{"formula": "hexagonal calcium iridium phosphide CaIrP", "sg": "P-6m2", "xc": "HSE06", "remark": "doubtful: it includes the strain energy of another functional's geometry", "E_form [eV per atom]": -0.96}